{"compound": "aqueous-phase reaction of Ge(OH)3-OH with F⁻ that breaks the Ge–O bond", "system": "associative attack at 1 molar etchant, with 3 more water molecules included explicitly", "method": "ωB97M-V/SMD//B3LYP-D4", "remark": "this method missed its lab check", "gas-phase electronic contribution to ΔG‡ at 25 °C [kJ mol⁻¹]": -64.6, "continuum solvation contribution to the Gibbs energy of activation at 25 °C [kJ mol⁻¹]": 68.3, "ΔZPE‡ at 25 °C [kJ mol⁻¹]": 4.4, "thermal enthalpy contribution to the Gibbs free energy of activation at 25 °C [kJ mol⁻¹]": -7.2, "activation entropy term −TΔS‡ at 25 °C [kJ mol⁻¹]": 68.6}
{"compound": "rhodium", "space_group": "Fm-3m", "system": "Rh-site Hf at the energy barrier top for 1/6[11-2] shear on (111)", "method": "PBEsol on r²SCAN geometries", "remark": "not checked against measurements", "E_seg at the site nearest the fault plane, negative for binding [eV]": -0.128, "minimum segregation energy among sites near the fault, negative if attractive [eV]": -0.138}